Simulation summary

cation-ordered rock-salt NbLi$_{3}$O$_{4}$, Mo atom occupying a Nb lattice site (Mo$_\text{Nb}$), 1 out of 4 | HSE06 | calculated maximum bandgap in the neighbourhood of the Fermi energy 3.174 eV | calculated HOMO-LUMO gap 1.035 eV | net spin magnetisation per cell 1 μ_B | largest single-site spin moment (m$_{max}$) 0.809 μ_B
CuSc$_{2}$Y, thin film exposing the (110) face, thickness: approx. 8 Å, indexing: ordered cell, substitution: Hf for outermost Sc | PBEsol | net magnetic moment μ 0.1 μB/atom
Ca2AuGa (Amm2) | r2SCAN+SOC | E$_{form}$ -0.7 eV/atom
MoKCs$_{2}$F$_{6}$ (#225), neutral vacancy on the Cs sublattice (V$_\text{Cs}$), 30 atoms per supercell | PBEsol | net spin magnetisation per cell 8 μ_B | largest single-site spin moment (m$_{max}$) 1.771 μ_B